First-principles data

At the r²SCAN+rVV10 level, a 6-atom Zn cluster on W(110) (lowest heaped or upright form) shows a shortest Zn-Zn bond length in the cluster of 2.45 Å, a nearest-neighbour distance to surface W of 2.57 Å, a Bader net charge on the supported cluster (positive = electron-deficient) of -0.42 e, a sum of the Hirshfeld spin moments of the cluster atoms of 0.0 μ_B and an adhesion energy relative to the free cluster frozen in its supported geometry (positive = bound) of 10.63 eV.

At the r²SCAN+rVV10 level, a 2-atom zinc nucleus on the clean AlN(10-10) surface (energetically preferred flat adsorption geometry) shows a shortest Zn-Zn bond length in the cluster of 2.92 Å, a nearest-neighbour distance to surface N of 2.11 Å, a Bader net charge on the supported cluster (positive = electron-deficient) of -0.07 e, a sum of the Hirshfeld spin moments of the cluster atoms of 0.0 μ_B and an adhesion energy relative to the free cluster frozen in its supported geometry (positive = bound) of 2.03 eV.